Calculated properties

According to LAK on r²SCAN geometries, an In atom (bonded to 6 O; 2.88 Å from the defect) at interstitial H (charge -1; as a hydroxyl; nearest metals In at 2.6 Å, In at 2.7 Å, In at 2.8 Å, In at 2.9 Å and In at 2.9 Å) in amorphous In-Zn oxide (In:Zn = 5:1) (remark: such values missed their lab check, which had only other elements; a learned potential made the glass; it may ionize in a larger cell; metals trap two of the electrons, and in HSE06 such forms are almost never as stable as charge +1; includes a lasting rearrangement of the glass) has a ¹¹⁵In quadrupolar coupling constant C_Q of 201 MHz.